First-principles data

[r²SCAN] amorphous InGaZnO_x (In/Ga/Zn molar ratio 1/2/1), O atom (bonded to 2 Ga and 1 Zn; 3.13 Å from the defect) at interstitial H (charge -1; as a hydroxyl; nearest metals Zn at 2.4 Å, Ga at 2.5 Å, Zn at 2.6 Å, Ga at 2.7 Å and Zn at 2.7 Å) (remark: not checked against measurements; a learned potential made the glass; it may ionize in a larger cell; metals trap two of the electrons, and in HSE06 such forms are almost never as stable as charge +1; without the cell's charged background, about 0.2 eV higher per unit of positive charge; with the core hole its sign may differ): initial-state O 1s core-level shift (CLS) from the mean O binding energy in the defect-free film = 0.02 eV, ΔEB(O 1s, initial state) with respect to the same site in the defect-free cell = 0.00 eV